| Compound | Space group | Functional | Result |
|---|---|---|---|
| Bi$_{4}$Mg$_{2}$Sr$_{3}$Li$_{2}$ | P-3m1, trigonal | r²SCAN+SOC | hole-band spin splitting 0.00 meV; linear spin-splitting coefficient for holes 0.00 eV Å; conduction-band spin splitting 0.00 meV; spin-splitting coefficient α$_{CB}$ 0.00 eV Å |
| PaLaN$_{2}$Te | I4mm, tetragonal | HSE | theoretical minimum vertical gap between the valence and conduction bands 2.04 eV; theoretical electronic band gap E$_{g}$ with SOC included 1.74 eV; theoretical direct gap E$_{g}$,dir with spin-orbit coupling included 1.74 eV |